Simulation summary

[RPBE//rev-vdW-DF2] Al(acac)(CH3) adsorbed on the Al termination of Ni2Al3(10-11), acac: acetylacetonate (remark: the same calculation in rev-vdW-DF2 missed its lab check): formation energy ΔEf with respect to solid aluminum and gaseous CH4, H2O and H2 = 4.30 eV
[r²SCAN+rVV10//rev-vdW-DF2] Ru(Me-amd) adsorbed on Ru(10-15) precovered with 13.3 O per nm², 1.35 nm² cell, Me-amd: N,N'-dimethylacetamidinate (remark: the same calculation in rev-vdW-DF2 missed its lab check on clean surfaces; the layer rearranges into a higher form than its reference, and a lower one may exist; the search may have missed a lower arrangement of the layer): formation energy ΔEf with respect to solid ruthenium and gaseous CH4, NH3 and H2 = 4.68 eV
[HISS] substitutional N on an O site near the amorphous HfO2/amorphous InGaZn4O7 interface, 0.8 Å into the amorphous InGaZn4O7 from interface 2, at a site bonded to 1 Hf + 1 In + 2 Zn, Fermi level at the VBM of amorphous InGaZn4O7, against N2 molecules and O2 molecules (remark: one site in one model; not checked against measurements): formation energy (q = 0) = 4.91 eV, formation energy (q = -1) = 6.99 eV
[r²SCAN+rVV10//rev-vdW-DF2] atomic Ta on Al3Ta(110), Al termination, precovered by 17.9 Ta per nm², in-plane cell area 1.4 nm² (remark: the same calculation in rev-vdW-DF2 missed its lab check on clean surfaces): ΔEf (reference: Ta(s)) = 0.22 eV, weakening of adsorption relative to the clean surface (positive if weaker) = -2.19 eV